Calculated properties

PBEsol on HSE06 geometries run on silicon, substitutional silver (AgSi), charge -1, spin 1, about C3v symmetry, nucleus: Si with 3 Si at 2.32 Å and 1 Ag at 2.41 Å, 2.41 Å from the atom with the most spin (remark: the ground state is unsure; rough, as it's sensitive to the k-mesh; the isotropic part lacks core polarization) finished: isotropic ²⁹Si hyperfine parameter A_iso = 8.28 MHz, ²⁹Si anisotropic hyperfine parameter b (with A∥ = a + 2b) = 0.27 MHz
r²SCAN on HSE06 geometries run on 4H-silicon carbide in P6₃mc, hexagonal, iron in an interstitial position (Feᵢ), 4H polytype, charge 0, spin 1, about C3v symmetry, nucleus: Si with 4 C at 1.81 to 1.89 Å, 3.86 Å from the atom with the most spin, mean of 3 alike (remark: the isotropic part lacks core polarization) finished: isotropic ²⁹Si hyperfine parameter A_iso = -12.9 MHz, ²⁹Si anisotropic hyperfine parameter b (with A∥ = a + 2b) = -1.25 MHz
hybrid DFT (HSE06) run on α-quartz silica in P3₂21, trigonal, hydrogen in an interstitial position next to a silicon vacancy (Hᵢ–V_Si), charge -2, spin 1/2, about C1 symmetry, nucleus: Si with 5 O at 1.63 to 1.87 Å, 1.64 Å from the atom with the most spin (remark: the isotropic part lacks core polarization) finished: isotropic ²⁹Si hyperfine parameter A_iso = 48.5 MHz, ²⁹Si anisotropic hyperfine parameter b (with A∥ = a + 2b) = -1.11 MHz
r²SCAN on HSE06 geometries run on beta-silicon nitride, oxygen in an interstitial position next to germanium replacing silicon (Oᵢ–Ge_Si), charge -1, spin 1/2, about C1 symmetry, nucleus: Si with 1 O at 1.76 Å and 4 N at 1.77 to 1.90 Å, 1.76 Å from the atom with the most spin (remark: this charge is never the stable one; the isotropic part lacks core polarization) finished: isotropic ²⁹Si hyperfine parameter A_iso = 26.4 MHz, ²⁹Si anisotropic hyperfine parameter b (with A∥ = a + 2b) = -0.49 MHz